First-principles data

optPBE-vdW gives a (10-11)-oriented surface of SnTi2O6 (P-31m) (12.4-Å-thick slab) a computed smallest direct gap of 2.479 eV.
DFT (PBEsol) gives Ag4Ga4Se7S (P1) a longitudinal speed of sound in a polycrystal of 3.900 km/s, a transverse speed of sound in a polycrystal of 1.845 km/s and an elastic Debye temperature of 214.6 K.
PBEsol+D3 gives Al3InP2Sb2 (R3m) a hole mass (harmonic mean over directions) of 0.216 m_e.
hybrid DFT (HSE06) gives Au3Sn3Bi (R-3) a density of states within about 0.4 eV of the Fermi level of 0.364 states/eV per atom.
rev-vdW-DF2 gives a (001)-oriented surface of IrLaGe2 (Cmcm) (8.7-Å-thick slab) a work function of 4.1 eV.
DFT (r2SCAN) gives a neutral phosphorus vacancy (V_P) (site 2 of 3) in Al2Ga6P3As5 (Pm) (supercell of 32 atoms) a mean outward shift of the defect site's first shell of neighbours of -0.126 Å and a largest shift of a host atom of 0.562 Å.
DFT (r2SCAN) predicts that a (100)-oriented surface of AlCo2Ti2 (P4/mbm) (10.1-Å-thick slab) has a work function of 3.7 eV.
optB88-vdW gives a neutral silver vacancy (V_Ag) (site 1 of 2) in Zn3Ag4 (I4/mmm) (supercell of 35 atoms) (remark: doubtful) a density of states within about 0.4 eV of the Fermi level of 0.284 states/eV per atom.